Simulation summary

We ran PET-MAD-S 1.6+D3(BJ) (machine-learned potential) on InSbSeTe2 (Pm) and found that its K0 is 32 GPa.
When Cd2Zn3S3Te2 (R3m) is calculated with DFT-PBE, the K0 is 49 GPa.
We ran PET-OMat-S (machine-learned potential) on Sn3Si5 (P-43m) and found that its K0 is 61 GPa.
When CoCu3Sn4 (P-3m1) is calculated with SevenNet-l3i5 (machine-learned potential), the K0 is 91 GPa.
We ran PET-OMat-S (machine-learned potential) on Fe2W2Ni (Cmmm) and found that its K0 is 230 GPa.
When Al4P3As (Pm) is calculated with PET-OMat-S (machine-learned potential), the K0 is 78 GPa.
When NiRu3Si8 (Pm-3m) is calculated with PET-OMat-S (machine-learned potential), the K0 is 160 GPa.
We ran DFT-r2SCAN on Ag2AlGaTe4 (I-4) and found that its K0 is 47 GPa.
When HgZnTe2 (P-4m2) is calculated with DFT-PBEsol, the K0 is 45 GPa.
When inverse perovskite Ca3SnO is calculated with DFT-PBE, the K0 is 54 GPa.
We ran SevenNet-0 (machine-learned potential) on CdZn5S3O3 (P3m1) and found that its K0 is 75 GPa.
We ran PET-OMat-S (machine-learned potential) on CoNiAl2 (I4/mmm) and found that its K0 is 162 GPa.